Calculated properties

We ran r2SCANh on NbO2 (P42/n) and found that its formation enthalpy is -2.69 eV per atom. Experiment gives NbO2 (I41/a) a formation enthalpy of -796.2 kJ/mol, or -2.751 eV/atom (298 K). We ran r²SCAN on InTiN2 (P3) and found that its formation enthalpy is -0.97 eV per atom. When Y2CoNi9 (Immm) is calculated with r²SCAN, the formation enthalpy is -0.27 eV per atom. We ran r2SCAN+rVV10 on PbAu2O5 (C2/c) and found that its formation enthalpy is -0.39 eV per atom. We ran r²SCAN on alpha-Al2S3 (P61) and found that its formation enthalpy is -1.24 eV per atom. When it is measured, the formation enthalpy is -172.9 kcal/mol, or -1.5 eV/atom (298 K, combustion microbomb calorimetry). When La2NbO4 (Ama2) is calculated with r²SCAN, the formation enthalpy is -3.22 eV per atom. We ran r²SCAN on Fe2Pd3CuAl6 (P4/mmm) and found that its formation enthalpy is -0.57 eV per atom. When InTiO3 (P2/m) is calculated with r2SCAN+U, the formation enthalpy is -2.49 eV per atom. We ran r2SCAN+rVV10 on ordered InTe0.5S2.5 (P-1) and found that its formation enthalpy is -0.46 eV per atom. When LaNi2O3(NO2) (P-1) is calculated with r2SCAN+U, the formation enthalpy is -1.61 eV per atom. We ran r2SCAN+rVV10 on InAlSe2 (I4/mcm) and found that its formation enthalpy is -0.83 eV per atom. We ran r²SCAN on Ce3EuErN5 (R3m) and found that its formation enthalpy is -1.69 eV per atom.